First-principles data

## 2-atom Au cluster on the hydroxylated m-HfO₂ (1̄11) surface, with terminal and bridging OH coverages of 2.3 and 2.3 nm⁻², unreacted with the surface
HSE06+D3(BJ)//r2SCAN+rVV10 results
remark: the same calculation in r2SCAN+rVV10 missed its lab check
energy of the heaped or upright form less the flat-lying form: 0.59 eV

## a shorted capacitor of wurtzite Al0.67Sc0.33N (0001) between Mo(110) electrodes, 8 cation planes thick, ordered alloy with zigzag chains of the rarer cation, bcc Mo strained to fit the film, abrupt single-domain model, with Ru in place of the metal of the electrode's first plane at its top interface, at the top electrode
PBEsol on r2SCAN+rVV10 geometries results
remark: the same calculation in r2SCAN+rVV10 missed its lab check; an electrode reconstructed; includes any change in the interface's bonding
change in the electron barrier on polarization switching (pointing away from the electrode minus toward it): 0.22 eV

## the first transition state in the aqueous cleavage of the Nb-O bond of NbO(OH)2-ONbO(OH)2 (a cluster model of Nb2O5) by HF, 3 further explicit waters, etchant at 1 mol/L, a path on which the metal first binds the new group; at this point: Nb-F forms and H transfer
B3LYP-D4/C-PCM results
Nb-O distance (bond to the leaving group): 1.876 Å
magnitude of the imaginary frequency: 145 cm-1
Nb-F distance (forming bond): 2.753 Å
angle between the forming bond and the bond to the leaving group: 75 degrees

## amorphous Ga2O3, O atom (bonded to 3 Ga; 3.43 Å from the defect) at interstitial H (charge -1; as a hydroxyl; nearest metals Ga at 2.4 Å, Ga at 2.4 Å, Ga at 2.9 Å, Ga at 3.3 Å and Ga at 3.4 Å)
r2SCAN meta-GGA results
remark: such values missed their lab check; a learned potential made the glass; metals trap two of the electrons; includes a lasting rearrangement of the glass
quadrupole coupling C_Q of ¹⁷O: 5.51 MHz
field-gradient asymmetry η: 0.46

## clean RuAl(110) slab, C atom (bonded to H and 2 C, and to Al of the surface) of intact adsorbed phenol, adsorption density 1.00 nm⁻²
r2SCAN ΔSCF on r2SCAN+rVV10 geometries results
remark: not checked against measurements
core-level C 1s binding-energy shift (relative to C bonded to H and 2 C in gaseous phenol, a mean over 2 such atoms, after adding the adsorbate-free surface's work function): -1.16 eV
initial-state part of the C 1s shift (relative to C bonded to H and 2 C in gaseous phenol, a mean over 2 such atoms, after adding the adsorbate-free surface's work function): 1.68 eV
final-state (screening) part of the C 1s shift (relative to C bonded to H and 2 C in gaseous phenol, a mean over 2 such atoms, after adding the adsorbate-free surface's work function): -2.84 eV

## reaction ScCp2Cl* → ScCp2* + Cl* on Sc/Si-terminated ScSi(010) (axes c < a < b)
harmonic transition-state theory on optB88-vdW//rev-vdW-DF2 results
remark: the same calculation in rev-vdW-DF2 missed its lab check on barriers
log10 of the forward rate constant in s⁻¹ (200 °C): 9.9
log10 of the forward rate constant in s⁻¹ (300 °C): 10.4
log10 of the forward rate constant in s⁻¹ (400 °C): 10.7
log10 of the backward rate constant in s⁻¹ (300 °C, per site at unit coverages): 9.4
log10 of the reaction probability per collision from the gas (300 °C): 0.0

## SiO₂ on the polar planes of SiC (4H polytype), C atom (bonded to 3 Si at 1.77 to 1.78 Å; 2.1 Å from the defect's centre; 5.7 Å into the 4H-SiC from the interface at the C face (000-1) of 4H-SiC) (the lower in binding energy of 2 such) at a Si vacancy (charge -3; spin moment 1 μB; 6.4 Å into the 4H-SiC from the interface at the C face (000-1) of 4H-SiC) in a stack
PBEsol ΔSCF on HSE06 geometries results
remark: atoms' shifts narrowly missed their lab check; one small model of the interface; the mean of any spin-split line
core-level C 1s binding-energy shift (relative to the same atom without the defect): -2.83 eV

## alpha-quartz SiO2 [P3221], Zr on Si's site next to Zr on Si's site, charge +1, spin 1/2, about C1 symmetry, nucleus: Zr with 6 O at 1.90 to 2.83 Å, part of the defect, 2.17 Å from the atom with the most spin
r2SCAN on HSE06 geometries results
quadrupole coupling eQVzz/h of ⁹¹Zr: -61.9 MHz
net spin on the atom (in its Voronoi cell): -0.021 electrons

## sinoite (Si₂N₂O), Ge_{Si} center, charge -2, atom: Ge with 1 O at 1.83 Å and 2 N at 2.03 to 2.04 Å, part of the defect
r2SCAN ΔSCF results
remark: such values missed their lab check; metastable, as the same atoms form a lower defect
core-level Ge 2p binding-energy shift (relative to Ge on Si's site at charge 0): -3.19 eV
initial-state part of the Ge 2p shift (relative to Ge on Si's site at charge 0): -3.11 eV
final-state (screening) part of the Ge 2p shift (relative to Ge on Si's site at charge 0): -0.08 eV

## CH at the S site of a free-standing CdI2-type (1T) PtS₂ monolayer
HSE06 hybrid DFT results
most stable charge with Fermi level in mid gap: -1 e
highest stable charge: 1 e
lowest stable charge: -1 e

## amorphous In-Zn mixed oxide with a molar In-to-Zn ratio of 1:3, O atom (of a hydroxyl; neighbours In at 2.10 Å (which has 6 O), In at 2.20 Å (5 O), In at 2.32 Å (6 O); H at 0.973 Å; 0.97 Å from the defect) at interstitial H (charge +1; as a hydroxyl; nearest metals Zn at 2.3 Å, In at 2.5 Å, In at 2.5 Å, In at 2.7 Å and In at 2.8 Å), 1 eV broadening applied, energy calibrant: measured ZnO peak
r2SCAN with a full core hole results
remark: not checked against measurements; a learned potential made the glass
peak cross-section of the O K-edge absorption (1st of 2 peaks): 1.22 Mb
peak cross-section of the O K-edge absorption (2nd of 2 peaks): 1.18 Mb

## amorphous Ga-Zn mixed oxide with a molar Ga-to-Zn ratio of 1:1, 36 Ga atoms, quenched structure 7, no defects
r2SCAN meta-GGA results
remark: not checked against measurements; a learned potential made the glass
mean initial-state Ga 1s binding-energy shift (of the 31 bonded to 4 O, relative to the mean of all): -0.01 eV
mean initial-state Ga 1s binding-energy shift (of the 4 bonded to 5 O, relative to the mean of all): 0.08 eV